Simulation summary

ordered Ta0.5Nb0.5N (space group Pmma) (+1% strain along [010], no Poisson relaxation) was studied in vdW-DF, where its D(E) averaged from about 0.2 eV below to about 0.2 eV above EF equals 0.183 states/eV per atom.
Within PET-OMat-S (machine-learned potential), Pd3Ag3Sn2 (space group Pmm2) is found to have a bulk modulus B of 107 GPa.
Within MACE-MPA-0 (machine-learned potential), Li2ZnOSe (space group P4/mmm) (remark: without LO-TO splitting) is found to have a highest phonon wavenumber at q = 0 (without LO–TO splitting) of 497 cm-1.
Within DFT-PBE, BaIn4Ge3 (space group P4/mmm) is found to have an E_f of -0.12 eV atom⁻¹.